- copper (Cu) (Fm-3m, No. 225), under uniaxial strain perpendicular to (111), in-plane lattice parameters fixed: RPBE tensile stress (true) at 1.2% extension 2.46 GPa, tensile stress (true) at 3% extension 5.77 GPa, tensile stress (true) at 6% extension 10.3 GPa, tensile stress (true) at 9% extension 13.6 GPa, tensile stress (true) at 12% extension 16.1 GPa, tensile stress (true) at 15% extension 17.6 GPa
- indium gallium oxide (amorphous, 1 In per 5 Ga), O atom (bonded to 3 Ga; 2.71 Å from the defect) at interstitial H (charge -1; as a hydroxyl; nearest metals Ga at 2.4 Å, Ga at 2.4 Å, In at 2.5 Å, In at 2.6 Å and Ga at 3.0 Å): r2SCAN meta-GGA (remark: such values missed their lab check; a learned potential made the glass; metals trap two of the electrons, and in HSE06 such forms are almost never as stable as charge +1) ¹⁷O QCC (C_Q) 5.44 MHz, asymmetry parameter η of the electric field gradient tensor 0.33
- BH3 adsorbed on amorphous Al2O3 with 7.2 OH per nm², coverage 0.90 per nm², intact: HSE06-D3//r²SCAN+rVV10 (remark: not checked against measurements; one small patch, and a learned potential made the glass; the surface is metastable, as it has a lower form; a bond of the surface opens) adsorption energy with respect to 1/2 B2H6(g) -0.66 eV
- formation of CHNH* and H* from CH2NH* on the Mo/N-terminated β-Mo2N(001) slab: rev-vdW-DF2 (remark: not checked against measurements) ΔrE for separately adsorbed species -0.03 eV
- a-InGaZnO (In:Ga:Zn = 3:1:1), Ga atom (bonded to 5 O at 1.92 to 2.06 Å), undefected host, quenched structure no. 2: r2SCAN meta-GGA (remark: such values missed their lab check; a learned potential made the glass) gallium-71 quadrupolar coupling C_Q 9.6 MHz, asymmetry parameter η of the electric field gradient tensor 0.59
- isolated neutral Sr–Mo atom pair, lowest state found, positive when the dipole vector (− to +) points toward Mo: scalar-relativistic r²SCAN electric dipole moment at an internuclear distance of 0.3 Å -1.67 D, electric dipole moment at an internuclear distance of 0.4 Å 3.32 D, electric dipole moment at an internuclear distance of 0.45 Å -0.83 D, electric dipole moment at an internuclear distance of 0.5 Å -0.79 D, electric dipole moment at an internuclear distance of 0.6 Å -0.78 D, electric dipole moment at an internuclear distance of 0.7 Å -0.99 D
- CdMo6S8 (R-3, No. 148), after r2SCAN structural relaxation: PBEsol + Boltzmann transport with a constant mean free path (remark: not checked against measurements) orbital contribution to the transverse MR ratio (3-axis avg., B·λ = 100 T·nm) 1.5 %, orbital contribution to the transverse MR ratio (3-axis avg., B·λ = 1000 T·nm) 36 %, longitudinal orbital MR (three-axis average, field × mean free path = 100 T nm) 1.0 %, longitudinal orbital MR (three-axis average, field × mean free path = 1000 T nm) 23 %
- O2* on Si-terminated C54-TiSi2(111): detailed balance with unit sticking on rev-vdW-DF2 (remark: this method missed its lab check on binding energies; some starts fell apart, so it may be short-lived) log₁₀ of the desorption rate coefficient in s⁻¹ at 200 °C -9.6, log₁₀ of the desorption rate coefficient in s⁻¹ at 300 °C -5.1, log₁₀ of the desorption rate coefficient in s⁻¹ at 400 °C -2.0